an adlayer of atomic O on Ru(10-15), 1.35 nm² cell / rev-vdW-DF2 (remark: the surface itself rearranges) / mean formation energy per adsorbate (21.4 per nm², against O2(g)) -1.77 eV
atomic C adlayer on Al-terminated Al$_3$Ta(110), 1.4 nm² cell / r2SCAN+rVV10//rev-vdW-DF2 (remark: not checked against measurements; the surface itself rearranges) / mean formation energy per adsorbate (9.3 per nm², against CH4(g) and H2(g)) 2.27 eV / mean formation energy per adsorbate (10.0 per nm², against CH4(g) and H2(g)) 2.26 eV
adlayer of TiCp on Si-terminated C54-TiSi2(111), 1.82 nm² cell / rev-vdW-DF2 (remark: not checked against measurements) / mean formation energy per adsorbate (3.9 per nm², against Ti(s), CH4(g) and H2(g)) 3.70 eV
an adlayer of CN on Al-terminated θ-CuAl2(001), 1.46 nm² cell / r2SCAN+rVV10//rev-vdW-DF2 (remark: not checked against measurements; the surface itself rearranges) / mean formation energy per adsorbate (4.1 per nm², against CH4(g), NH3(g) and H2(g)) 2.49 eV / mean formation energy per adsorbate (6.8 per nm², against CH4(g), NH3(g) and H2(g)) 2.58 eV
an adlayer of CH3O on Si-terminated ZrSi2(021) (axes c < a < b), 0.92 nm² cell / r2SCAN+rVV10//rev-vdW-DF2 (remark: not checked against measurements; the surface itself rearranges) / mean formation energy per adsorbate (6.6 per nm², against CH4(g), H2O(g) and H2(g)) -0.12 eV / mean formation energy per adsorbate (7.6 per nm², against CH4(g), H2O(g) and H2(g)) -0.05 eV / mean formation energy per adsorbate (8.7 per nm², against CH4(g), H2O(g) and H2(g)) 0.01 eV / mean formation energy per adsorbate (9.8 per nm², against CH4(g), H2O(g) and H2(g)) 0.10 eV / mean formation energy per adsorbate (10.9 per nm², against CH4(g), H2O(g) and H2(g)) 0.25 eV
N/Ir(111) adlayer system with atomic N, 1.03 nm² cell / r2SCAN+rVV10//rev-vdW-DF2 / mean formation energy per adsorbate (1.0 per nm², against N2(g)) -0.47 eV / mean formation energy per adsorbate (3.9 per nm², against N2(g)) -0.34 eV / mean formation energy per adsorbate (5.8 per nm², against N2(g)) -0.15 eV / mean formation energy per adsorbate (7.8 per nm², against N2(g)) 0.07 eV / mean formation energy per adsorbate (9.7 per nm², against N2(g)) 0.29 eV / mean formation energy per adsorbate (11.6 per nm², against N2(g)) 0.48 eV
adsorbate layer of CH$_3$O on Mo$_5$Si$_3$(110) with Si termination, 1.01 nm² cell / RPBE//rev-vdW-DF2 (remark: not checked against measurements; the surface itself rearranges; at best metastable in rev-vdW-DF2; may be far too high, as forms that rebuild the surface were set aside) / mean formation energy per adsorbate (13.9 per nm², against CH4(g), H2O(g) and H2(g)) 2.32 eV
adlayer of MoCp on Mo/Si-terminated tetragonal MoSi2(110), 1.61 nm² cell / RPBE//rev-vdW-DF2 (remark: not checked against measurements) / mean formation energy per adsorbate (0.6 per nm², against Mo(s), CH4(g) and H2(g)) 6.20 eV / mean formation energy per adsorbate (1.9 per nm², against Mo(s), CH4(g) and H2(g)) 6.12 eV / mean formation energy per adsorbate (2.5 per nm², against Mo(s), CH4(g) and H2(g)) 6.30 eV / mean formation energy per adsorbate (3.7 per nm², against Mo(s), CH4(g) and H2(g)) 6.69 eV / mean formation energy per adsorbate (4.3 per nm², against Mo(s), CH4(g) and H2(g)) 6.86 eV
(100) facet of δ-Ni$_2$Si (b < a < c setting), Ni-terminated, with adsorbed CH$_2$CHCH$_2$, 1.05 nm² cell / RPBE//rev-vdW-DF2 (remark: not checked against measurements) / mean formation energy per adsorbate (1.0 per nm², against CH4(g) and H2(g)) 2.94 eV / mean formation energy per adsorbate (1.9 per nm², against CH4(g) and H2(g)) 2.99 eV / mean formation energy per adsorbate (2.9 per nm², against CH4(g) and H2(g)) 3.09 eV / mean formation energy per adsorbate (3.8 per nm², against CH4(g) and H2(g)) 3.31 eV / mean formation energy per adsorbate (4.8 per nm², against CH4(g) and H2(g)) 3.71 eV / mean formation energy per adsorbate (5.7 per nm², against CH4(g) and H2(g)) 4.07 eV
NH$_2$ overlayer on Mo(111), 1.2 nm² cell / optB88-vdW//rev-vdW-DF2 / mean formation energy per adsorbate (0.8 per nm², against NH3(g) and H2(g)) -1.25 eV / mean formation energy per adsorbate (3.3 per nm², against NH3(g) and H2(g)) -1.24 eV / mean formation energy per adsorbate (5.8 per nm², against NH3(g) and H2(g)) -1.22 eV / mean formation energy per adsorbate (7.5 per nm², against NH3(g) and H2(g)) -1.17 eV / mean formation energy per adsorbate (9.2 per nm², against NH3(g) and H2(g)) -1.07 eV / mean formation energy per adsorbate (11.6 per nm², against NH3(g) and H2(g)) -0.87 eV
NH/ScSi(010) adlayer (Sc/Si-terminated substrate, cell axes c < a < b), 1.16 nm² cell / rev-vdW-DF2 (remark: not checked against measurements; the surface itself rearranges; lies above a mixture of thinner and denser layers in rev-vdW-DF2) / mean formation energy per adsorbate (5.2 per nm², against NH3(g) and H2(g)) -0.61 eV
adsorbate layer of N(CH$_3$)$_2$ on NiSi$_2$(111) with Si termination, 1.15 nm² cell / optB88-vdW//rev-vdW-DF2 (remark: not checked against measurements) / mean formation energy per adsorbate (0.9 per nm², against CH4(g), NH3(g) and H2(g)) 0.78 eV / mean formation energy per adsorbate (1.7 per nm², against CH4(g), NH3(g) and H2(g)) 0.76 eV / mean formation energy per adsorbate (2.6 per nm², against CH4(g), NH3(g) and H2(g)) 0.75 eV / mean formation energy per adsorbate (3.5 per nm², against CH4(g), NH3(g) and H2(g)) 0.79 eV / mean formation energy per adsorbate (4.3 per nm², against CH4(g), NH3(g) and H2(g)) 0.91 eV / mean formation energy per adsorbate (5.2 per nm², against CH4(g), NH3(g) and H2(g)) 1.12 eV